Simulation summary

amorphous In-Ga-Zn oxide (In:Ga:Zn = 3:2:1), In atom (bonded to 6 O at 2.04 to 2.54 Å), defect-free, quenched sample 3 by HSE06 on r2SCAN geometries (remark: such values missed their lab check, which had only other elements; a learned potential made the glass) -> C_Q(¹¹⁵In) -185 MHz
a-InZnO (In:Zn = 5:1), In atom (bonded to 6 O; 3.32 Å from the defect) at interstitial H (charge -1; as H on metal; nearest metals Zn at 1.7 Å, In at 2.0 Å, Zn at 2.5 Å, Zn at 3.2 Å and In at 3.3 Å) by LAK on r2SCAN geometries (remark: such values missed their lab check, which had only other elements; a learned potential made the glass; usually not the lowest form at this charge) -> C_Q(¹¹⁵In) 122 MHz
a-InGaO (In:Ga = 2:1), In atom (bonded to 6 O; 2.96 Å from the defect) at interstitial H (charge +1; as a hydroxyl; nearest metals In at 2.5 Å, In at 2.5 Å, In at 2.8 Å, In at 3.0 Å and In at 3.1 Å) by DFT (r2SCAN) (remark: such values missed their lab check, which had only other elements; a learned potential made the glass) -> C_Q(¹¹⁵In) -90 MHz, ηQ 0.66
amorphous In2O3, In atom (bonded to 6 O at 2.10 to 2.33 Å), no defects, quench #5 by DFT (r2SCAN) (remark: such values missed their lab check, which had only other elements; a learned potential made the glass) -> C_Q(¹¹⁵In) 197 MHz, ηQ 0.85
amorphous In-Ga-Zn oxide (In:Ga:Zn = 3:1:1), In atom (bonded to 5 O; 3.73 Å from the defect) at an O vacancy (charge +2; the missing O was bonded to 4 In; nearest metals In at 2.2 Å, In at 2.5 Å, In at 2.6 Å, In at 2.7 Å and In at 3.1 Å) by DFT (r2SCAN) (remark: such values missed their lab check, which had only other elements; a learned potential made the glass) -> C_Q(¹¹⁵In) -225 MHz, ηQ 0.75
a-InGaO (In:Ga = 1:1), In atom (with a share of the trapped electrons; neighbours O at 2.04, 2.17, 2.22 and 2.44 Å; nearest metal Ga at 2.79 Å; 1.78 Å from the defect) at an O vacancy with one H 4.3 Å away (charge -1; as H on metal; the missing O was bonded to 1 In and 2 Ga; the metals nearest to the vacant site are Ga at 1.6 Å, Ga at 1.7 Å, In at 1.8 Å, Ga at 2.7 Å and Ga at 4.2 Å) by HSE06 on r2SCAN geometries (remark: such values missed their lab check, which had only other elements; a learned potential made the glass; metals trap two of the electrons, and in HSE06 such forms are almost never as stable as charge +1) -> C_Q(¹¹⁵In) 248 MHz, ηQ 0.60
amorphous In-Ga-Zn oxide (In:Ga:Zn = 4:1:1), In atom (bonded to 5 O at 2.00 to 2.25 Å), defect-free, quenched sample 5 by DFT (r2SCAN) (remark: such values missed their lab check, which had only other elements; a learned potential made the glass; the sign means little, as η is near 1) -> C_Q(¹¹⁵In) -298 MHz, ηQ 0.91
a-InZnO (In:Zn = 2:1), In atom (bonded to 5 O; 2.98 Å from the defect) at interstitial H (charge -1; as H on metal; nearest metals In at 1.9 Å, In at 2.0 Å, In at 2.2 Å, In at 3.0 Å and Zn at 3.3 Å) by DFT (r2SCAN) (remark: such values missed their lab check, which had only other elements; a learned potential made the glass; usually not the lowest form at this charge; includes a lasting rearrangement of the glass) -> C_Q(¹¹⁵In) 323 MHz, ηQ 0.46
amorphous In-Ga-Zn-O (In:Ga:Zn = 5:1:3), In atom (bonded to 5 O at 2.08 to 2.32 Å) (the higher in coupling of 2 such), no defects, quench #6 by HSE06 on r2SCAN geometries (remark: such values missed their lab check, which had only other elements; a learned potential made the glass) -> C_Q(¹¹⁵In) 302 MHz
a-InGaO (In:Ga = 1:2), In atom (bonded to 6 O; 3.98 Å from the defect) at interstitial H (charge +1; as a hydroxyl; nearest metals Ga at 2.5 Å, In at 2.6 Å, Ga at 2.7 Å, Ga at 2.8 Å and In at 3.2 Å) by LAK on r2SCAN geometries (remark: such values missed their lab check, which had only other elements; a learned potential made the glass) -> C_Q(¹¹⁵In) 350 MHz
amorphous In-Ga-Zn-O (In:Ga:Zn = 10:1:1), In atom (bonded to 5 O at 2.09 to 2.22 Å), no defects, quench #7 by DFT (r2SCAN) (remark: such values missed their lab check, which had only other elements; a learned potential made the glass) -> C_Q(¹¹⁵In) -207 MHz, ηQ 0.20
a-InGaO (In:Ga = 1:5), In atom (bonded to 5 O; 3.95 Å from the defect) at interstitial H (charge +1; as a hydroxyl; nearest metals Ga at 2.3 Å, Ga at 2.5 Å, In at 2.5 Å, Ga at 2.6 Å and Ga at 3.0 Å) by DFT (r2SCAN) (remark: such values missed their lab check, which had only other elements; a learned potential made the glass) -> C_Q(¹¹⁵In) 294 MHz, ηQ 0.23